Calculations on thermal atomic layer deposition of Rh on Rh(111) from RhCl₃ and CH₃OH, with RhCl₃ dosed first (doses: 10 Pa for 2 s then 100 Pa for 10 s, with 5 s purges) with a mean-field microkinetic model on RPBE//rev-vdW-DF2 (worse than guessing on published processes) (remark: this model missed its lab check; unlimited, CVD-like growth from an endless supply of gas) yield a net Rh gain per ALD cycle at a substrate temperature of 200 °C of 2.0 atoms/nm², a net Rh gain per ALD cycle at a substrate temperature of 300 °C of 40 atoms/nm² and a net Rh gain per ALD cycle at a substrate temperature of 400 °C of 960 atoms/nm².